Calculated properties

We ran PBE+D3(BJ) on a neutral S vacancy (site 2 of 7) in WMo3S7Se (P3m1) (48-atom cell, from the pure elements) and found that its formation enthalpy is 3.53 eV.
When a nanosheet of portlandite (CaH2O2) (3L) is calculated with PBE+D3(BJ), the energy of cleavage is 0.51 J m-2.
When vanadium substituting for Mn in manganese phosphorus trisulfide (C2/m) (1 out of 6) is calculated with DFT-LDA, the total magnetic moment per cell is 2 μB and the highest spin magnetic moment among all atomic sites is 3.996 μB.
When the point defect Ni_Co (next to 6 Co, 1 Ge and 6 Si) in ordered CoGe0.25Si0.75 (R3) (1 out of 16) is calculated with GGA-PBE (remark: doubtful), the ΔE_sub is 0.06 eV.
In experiments on AlN (P63mc), the band gap is 6.2 eV (wurtzite, 300 K, direct). We ran HSE06@PBE on wurtzite AlN (P63mc) and found that its theoretical minimum vertical band gap is 5.321 eV.
When Sn2KSiP3 (Pmc21) is calculated with r²SCAN, the theoretical VBM–CBM gap is 1.28 eV.
In experiments on undoped Ta2O5 (phase not stated), the band gap is 4.0 eV (approximate). When the neutral point defect Va_Ta in tantalum pentoxide (Cmmm) (42-atom supercell at +1.5% (001) epitaxial strain) is calculated with HSE, the theoretical widest DOS gap near the Fermi level EF is 1.464 eV, the theoretical energy separation between the highest filled and lowest empty states is 0.704 eV, the total magnetic moment per cell is 3 μB and the highest spin magnetic moment among all atomic sites is 1.280 μB.
We ran PBE+D3 on the (11-20) facet of Al2InN3 (P3m1) (t_film = 4.9 Å) (remark: doubtful: it includes the strain energy of another functional's geometry) and found that its surface energy is 2.04 J m-2.
We ran GGA-PBE on ordered In0.4Ga0.2Al0.4Sb (R3m) and found that its second-order elastic constant C44 is 20.81 GPa.
When the (110) surface of Mg2PtAg (P4/mmm) (4.4 Å film) is calculated with MACE-MPA-0 (machine-learned potential), the surface energy is 0.95 J m-2.
We ran GGA-PBEsol on a (001) film of In (about 11 Å thick, with Ag for the outermost In) and found that its E_vac − EF is 4.27 eV.
We ran GGA-PBEsol on the (010) surface of SnGeTe2 (Cm) (4.3 Å film) and found that its average nearest-neighbor distance is 2.805 Å, its film thickness (nucleus to nucleus) is 2.252 Å and its minimum distance between any two atoms is 2.757 Å.
We ran r2SCAN+D3(BJ) on the point defect Ta_Ti in SnTiS2Se2 (P3m1) (1 out of 4) and found that its length of lattice vector a is 3.613 Å, its cell parameter along the c axis is 12.02 Å, its avg. dopant–NN distance (6 neighbors) is 2.536 Å and its lattice volume change on a per-atom basis is -0.167 %.
When the point defect Ni_Fe (14-fold site) in Fe8CN (Fm-3m) (6.25% Ni-doped) is calculated with GGA-PBE, the length of lattice vector a is 7.556 Å, the avg. dopant–NN distance (2 neighbors) is 1.874 Å and the lattice volume change on a per-atom basis is -0.775 %.
When the neutral point defect Va_W (next to 10 Si) in W3GeSi5 (Cm) (27 atoms/cell) is calculated with GGA-PBE, the DOS within ~0.4 eV of EF is 0.168 states/eV per atom.
We ran r2SCAN+rVV10 on the (111) facet of antifluorite diiridium phosphide (t_film = 12.9 Å) and found that its DOS within ~0.2 eV of EF is 0.357 states/eV per atom.
We ran GGA-PBEsol on the (110) facet of full-Heusler Ga2IrLi (t_film = 6.4 Å) and found that its average nearest-neighbor distance is 2.570 Å, its film thickness (nucleus to nucleus) is 4.828 Å and its minimum distance between any two atoms is 2.519 Å.
When the (010) facet of Pt3Ge (C2/m) (t_film = 11.7 Å) is calculated with DFT-LDA (remark: doubtful: it includes the strain energy of another functional's geometry), the surface energy is 2.20 J m-2.
Measurements on Pd (Fm-3m) find a work function of 5 eV (polycrystal, preferred literature value). When the (001) facet of fcc palladium (t_film = 9.8 Å) is calculated with GGA-PBE, the E_vac − EF is 5.09 eV.
When AuLiZn2 (Fm-3m) is calculated with PBE+D3(BJ), the DOS within ~0.4 eV of EF is 0.270 states/eV per atom.
When ordered Ge1.5Si1.5N4 (P-6) is calculated with WC, the theoretical widest DOS gap near the Fermi level EF is 3.194 eV and the theoretical energy separation between the highest filled and lowest empty states is 3.194 eV.
In the lab, bulk Sn (I41/amd) shows a band gap of 0 eV (a metal, no gap). When the (110) facet of beta-tin (t_film = 12.4 Å) is calculated with GGA-PBEsol, the theoretical VBM–CBM gap is 0.00 eV.
Experiment gives C (graphene) a band gap of 0.5 eV (monolayer, film, epitaxial layer periodically bonded to SiC substrate, grown at 1360 C; not free-standing graphene, angle-resolved photoemission). When a nanosheet of carbon (R-3m) (2L) is calculated with non-SCC DFTB+LJ (tight binding), the theoretical VBM–CBM gap is 0.00 eV.
When a slab cut parallel to the (001) plane of gallium nitride (thickness: approx. 8 Å) is calculated with RPBE, the conduction band minimum below the vacuum level is 4.03 eV.